Compound & Space group & Case & Theory & Remark & Result & experiment \\
\hline
zinc-blende CdSe(110) surface & F4̄3m & 11.0 Å film & GGA-PBEsol & - & E_vac − E_VBM 5.73 eV & CdSe (wurtzite, P63mc): ionisation energy 6.62 eV ((110) face, photothreshold) \\
WSTe & Cm & two-dimensional crystal, 1 layer & PBE+D3(BJ) & doubtful & E_vac − E_VBM 4.73 eV & - \\
In₂GaAs₃(112̄0) surface & P3m1 & 4.2 Å film & GGA-PBEsol & - & average distance from each atom to its closest neighbor 2.504 angstrom; height difference between the highest and lowest nuclei in the film 2.798 angstrom; shortest interatomic distance d_min 2.415 angstrom & - \\
LaCeO₂Te(100) surface & I4mm & 4.1 Å film & GGA-PBE & - & conduction band minimum below the vacuum level 2.13 eV & - \\
fluorite CdF2 & Fm-3m & neutral Cd vacancy, 24-atom cell & WC & - & net μ_spin per cell 1.995 μ_B; largest atomic spin magnetic moment 0.155 μ_B & - \\
CuPt-ordered In₀.₅Ga₀.₅As & - & neutral missing In atom, 28-atom cell, from the pure elements & SevenNet-0+D3(BJ) (machine-learned potential) & - & E_form 1.63 eV & - \\
WVS2Te2 & P3m1 & Bi substituting for Te (next to 3 V), 1 in 8 & rSCAN & - & electronic DOS in a window of about ±0.4 eV centered on the Fermi energy 0.245 states/eV per atom; spin polarization near the Fermi level -21.81 %; net μ_spin per cell 4.45 μ_B; largest atomic spin magnetic moment 1.288 μ_B & - \\
CoSi₂(112̄0) surface & P3̄m1 & 7.0 Å film & GGA-PBE & - & electronic DOS in a window of about ±0.2 eV centered on the Fermi energy 0.750 states/eV per atom & - \\
HgSnCO & R3m & - & SevenNet-0 (machine-learned potential) & - & heat of formation 0.19 eV atom⁻¹ & - \\
TiNbAlC(112̄0) surface & P6̄m2 & 4.6 Å film & r²SCAN & - & electronic DOS in a window of about ±0.2 eV centered on the Fermi energy 0.587 states/eV per atom & - \\
AgAl6 & C2/m & Cu substituting for Ag, 1 in 4 & GGA-PBEsol & doubtful & substitution energy E_sub -0.10 eV & - \\
CsCl-type CoAl & - & - & MACE-MPA-0 (machine-learned potential) & - & atomic volume 11.6 Å^3/atom & - \\
SnHfO₃ & R3̄ & two-dimensional crystal, 2 layers & r2SCAN+rVV10 & - & E_vac − E_VBM 5.24 eV & - \\
Na2S & Pnma & (010) surface, 4.3 Å film & GGA-PBEsol & - & conduction band minimum below the vacuum level 1.53 eV & - \\
Ge-III(001) surface & - & 7.1 Å film, hydrogen-capped & HSE & - & conduction band minimum below the vacuum level 3.45 eV & - \\
ordered Sn₀.₅Ge₀.₅Se & Pmc2₁ & two-dimensional crystal, 3 layers & DFT-LDA & doubtful & conduction band minimum below the vacuum level 4.63 eV & - \\
Bi4Sb4Se3S3Te6 & Pm & - & DFT-LDA & doubtful: the gap is so narrow that the bands may be inverted & hole eff. mass (directional harmonic avg.) 0.169 m0 & - \\
ScGaZnO₄(112̄0) surface & R3m & 6.5 Å film & r²SCAN & - & E_surf 1.23 J m⁻² & - \\
ordered In₀.₅Al₀.₁₂₅Ga₀.₃₇₅P & P3m1 & - & GGA-PBEsol & - & atomic volume 22.7 Å^3/atom & - \\
ordered In₀.₅Ga₀.₅AlSe₀.₅S₂.₅ & Pm & - & GGA-PBEsol & - & atomic volume 23.4 Å^3/atom & - \\
KNa₂Au₃Sb₂ & R3m & - & GGA-PBE & - & heat of formation -0.38 eV atom⁻¹ & - \\
ordered WS₁.₇₅Se₀.₂₅ & P3m1 & substitutional Fe on the W site (site 1 of 4), 1 in 16 & PBE+D3(BJ) & - & a-axis length 3.170 angstrom; unit cell dimension c 24.38 angstrom; mean dopant–neighbour distance over the 6 closest atoms 2.336 angstrom; atomic volume change ΔΩ/Ω0 -0.229 % & - \\
Fe₃Ni₂ & C2/m & - & r²SCAN & - & electronic DOS in a window of about ±0.4 eV centered on the Fermi energy 0.722 states/eV per atom; spin polarization near the Fermi level -63.07 %; largest atomic spin magnetic moment 2.927 μ_B & Fe0.6Ni0.4 (alloy, Fm-3m): ordered moment 2.44 μB (polycrystal, for Fe, 298 K, disordered, neutron scattering) \\
rock-salt ZrN & Fm3̄m & - & RPBE & - & electronic DOS in a window of about ±0.4 eV centered on the Fermi energy 0.318 states/eV per atom & - \\